crystal, space group, case, functional, remark, isotropic ¹⁷⁷Hf hyperfine coupling a [MHz], axial ¹⁷⁷Hf hyperfine coupling b (A∥ = a + 2b) [MHz]
monoclinic hafnium dioxide, P2_1/c, "nearest-neighbor H_i–N_i pair, charge -1, spin 1/2, about C1 symmetry, nucleus: Hf with 7 O at 2.05 to 2.33 Å and 1 N at 2.28 Å, 2.28 Å from the atom with the most spin", HSE06, this charge is never the stable one; the isotropic part lacks core polarization, -19.2, 2.06